Computed values

Ag2Au6In (space group C2/m); r2SCAN; field gradient Vzz (Ag) -1.65 ×10²¹ V/m²; field gradient's asymmetry (Ag) 0.02; field gradient Vzz (In) -2.56 ×10²¹ V/m²; field gradient's asymmetry (In) 0.35; quadrupole coupling size (In) 47.9 MHz; highest NQR line (In) 7.90 MHz
NaPt$_{2}$Se$_{3}$ (space group No. 164); r2SCAN; field gradient Vzz (Na) -0.48 ×10²¹ V/m²; field gradient's asymmetry (Na) 0.00; quadrupole coupling size (Na) 1.21 MHz; highest NQR line (Na) 0.607 MHz; field gradient Vzz (Se) -12.0 ×10²¹ V/m²; field gradient's asymmetry (Se) 0.44
C$_{13}$H$_{13}$ClO$_{5}$ (space group No. 5); r2SCAN+rVV10; field gradient Vzz (Cl) 33.1 ×10²¹ V/m²; field gradient's asymmetry (Cl) 0.03; quadrupole coupling size (Cl) 65.3 MHz; highest NQR line (Cl) 32.7 MHz
Ac$_{2}$ZnMnO$_{6}$ (space group No. 12); r2SCAN+U; field gradient Vzz (Zn) 0.36 ×10²¹ V/m²; field gradient's asymmetry (Zn) 0.60; quadrupole coupling size (Zn) 1.07 MHz; highest NQR line (Zn) 0.301 MHz; field gradient Vzz (Mn) -0.119 ×10²¹ V/m²; field gradient's asymmetry (Mn) 0.48
P$_{15}$H (space group No. 2); r2SCAN+rVV10; field gradient Vzz (H) 1.58 ×10²¹ V/m²; field gradient's asymmetry (H) 0.06; quadrupole coupling size (H) 0.109 MHz; highest NQR line (H) 0.084 MHz
orthorhombic SiS$_{2}$ (space group No. 72); r2SCAN+rVV10; field gradient Vzz (Si) -0.50 ×10²¹ V/m²; field gradient's asymmetry (Si) 0.51; field gradient Vzz (S) -12.6 ×10²¹ V/m²; field gradient's asymmetry (S) 0.63; quadrupole coupling size (S) 21.1 MHz; highest NQR line (S) 11.2 MHz
AuSbO$_{4}$ (space group No. 15); r2SCAN; field gradient Vzz (Sb) -27.1 ×10²¹ V/m²; field gradient's asymmetry (Sb) 0.26; quadrupole coupling size (Sb) 356 MHz; highest NQR line (Sb) 106 MHz
LaMgCu2Al (space group I-4m2); r2SCAN; field gradient Vzz (Al) -1.03 ×10²¹ V/m²; field gradient's asymmetry (Al) 0.00; quadrupole coupling size (Al) 3.66 MHz; highest NQR line (Al) 1.10 MHz